DFT results

LDA run on ordered CdS0.5Te0.5 [#115], +0.5% biaxial strain parallel to (110) finished: energy relative to the unstrained structure = 0.182 meV per atom, direction-averaged in-plane stress σip (positive for tension) = 0.205 GPa
PBEsol run on titanium orthosilicate [#3], [010] axis strained uniaxially by +0.75% finished: energy relative to the unstrained structure = 0.063 meV per atom, σ_uniaxial (tensile > 0) = 0.271 GPa
MACE-MPA-0 (machine-learned potential) run on Ir3Rh [C2/m], +3.38% shear strain between [100] and [010] finished: energy relative to the unstrained structure = 9.367 meV per atom, τ_shear = 6.191 GPa
PBE+D3(BJ) run on Sn3Se4Te2 [#164], -2% biaxial strain parallel to (0001) finished: energy relative to the unstrained structure = 6.484 meV per atom, direction-averaged in-plane stress σip (positive for tension) = -1.956 GPa
SCAN run on β-tin nitride, -3% equibiaxial strain in (0001), other strain components zero finished: energy relative to the unstrained structure = 27.88 meV per atom, direction-averaged in-plane stress σip (positive for tension) = -9.153 GPa
LDA run on Li5AgCl6 [#12], -1% biaxial strain parallel to (010) finished: energy relative to the unstrained structure = 0.954 meV per atom, direction-averaged in-plane stress σip (positive for tension) = -0.819 GPa
GFN1-xTB (tight binding) run on ordered In0.5Ga0.5As [#156], +3% biaxial strain parallel to (11-20) finished: energy relative to the unstrained structure = 14.85 meV per atom, direction-averaged in-plane stress σip (positive for tension) = 3.115 GPa
CHGNet 0.3.0 (machine-learned potential) run on Bi2RuFeO6 [#146], ε = +1.6% along [0001], all other strain components zero finished: energy relative to the unstrained structure = 0.693 meV per atom, σ_uniaxial (tensile > 0) = 1.038 GPa